Simulation summary

Formula  Symmetry  System  Method  Remark  Result
Ta₂PtS₄Se₂  C2/m, #12  -  rVV10  -  density of states within about 0.4 eV of the Fermi energy 0.161 states/eV per atom; arithmetic mean of the Voigt and Reuss shear moduli 22.13 GPa; Young's modulus E in the Hill approximation 57.10 GPa; maximum zone-centre phonon frequency ω_max of the modelled cell 352.6 cm⁻¹; VRH Poisson's ratio 0.290
AuRb₃KBr₂Cl  Pm, #6  -  r2SCAN  -  V/N 39.1 A^3/atom
ordered BeHg₀.₅Zn₁.₅S₃  C2, #5  -  MS1  -  calculated minimum direct band gap 2.470 eV
Ti₂NbC (titanium niobium carbide)  -  (100) slab, about 10 Å thick (on the ordered crystal's own axes), with Al for the outermost Ti  HSE06  -  workfunction 4.35 eV
MgCd4HgTe6  Cm  neutral Mg interstitial, 36-atom cell, from the pure elements  r²SCAN+D3(BJ)-ATM  doubtful: it includes the strain energy of another functional's geometry  defect formation enthalpy ΔHf -0.42 eV
VSnO₄ (vanadium tin oxide)  I4₁md, #109  -  r²SCAN+D3(BJ)-ATM  -  E_form -2.23 eV per atom
InAlTe₃ (indium aluminum telluride)  R3m, #160  isolated sheet, 1 layer  optB86b-vdW  doubtful: it includes the strain energy of another functional's geometry  E_form -0.22 eV per atom
Pd-Au-In compound Pd₂AuIn  P4/mmm, #123  neutral hydrogen in an interstitial position (Hᵢ), 32-atom cell  PBEsol  -  density of states within about 0.4 eV of the Fermi energy 0.194 states/eV per atom